When Sr2MgMoO6 double perovskite (P2_1/c) is calculated with r2SCAN shifted to the HSE06 gap, the long-wavelength refractive index is 2.16, the electronic contribution to the dielectric constant is 4.67, the n(589 nm) is 2.25, the birefringence in the long-wavelength limit is 0.006, the birefringence at 589 nm is 0.005 and the Abbe no. is 16.

When triclinic C15H11ClN4 (P-1) is calculated with r2SCAN+rVV10, the hole eff. mass (7° from [1−11]) is 0.88 m₀ and the effective mass of holes at 16° to the b-axis is 12 m₀.

We ran DFT-HSE06 on Tl2Sr3O6 (Pbam) and found that its computed Eg (direct) is 1.83 eV, its computed band-gap energy (incl. SOC) is 1.82 eV and its computed direct band gap with SOC is 1.82 eV.

When Cu2ZnAsS4 (I-42m) is calculated with DFT-r2SCAN, the average Bader volume per Cu atom is 13.6 Å3, the average Bader volume per Zn atom is 13.2 Å3, the average Bader volume per As atom is 18.3 Å3 and the average Bader volume per S atom is 23.9 Å3.

We ran DFT-r2SCAN on orthorhombic intermetallic Sr2Mg3Zn6 (Cmmm) and found that its EFG tensor eigenvalue Vzz for Sr is -0.76 ×10²¹ V/m², its asymmetry parameter of the electric field gradient at Sr is 0.48, its magnitude of e²qQ/h at the Sr site is 5.60 MHz and its maximum strontium nuclear quadrupole resonance (NQR) frequency is 0.916 MHz.

When hexagonal titanium manganese aluminum germanide Ti3MnAl3Ge2 (P-62m) is calculated with DFT-r2SCAN, the N_3d(EF) of Ti in states/(eV·Ti atom) is 0.66, the N_3d(EF) of Mn in states/(eV·Mn atom) is 0.43, the N_3p(EF) of Al in states/(eV·Al atom) is 0.086, the N_4s(EF) of Ge in states/(eV·Ge atom) is 0.004 and the N_4p(EF) of Ge in states/(eV·Ge atom) is 0.052.

When tetragonal intermetallic VMn2Fe5 (I4/mmm) is calculated with DFT-r2SCAN, the EFG tensor eigenvalue Vzz for V is 0.26 ×10²¹ V/m², the asymmetry parameter of the electric field gradient at V is 0.00, the magnitude of e²qQ/h at the V site is 0.328 MHz, the maximum vanadium nuclear quadrupole resonance (NQR) frequency is 0.070 MHz, the EFG tensor eigenvalue Vzz for Mn is 0.52 ×10²¹ V/m² and the asymmetry parameter of the electric field gradient at Mn is 0.00.

When orthorhombic vanadium oxide VO2 (Pca2_1) is calculated with r2SCAN+U, the elastic modulus c44 is 156 GPa, the elastic modulus c55 is 98.9 GPa and the elastic modulus c66 is 80.9 GPa.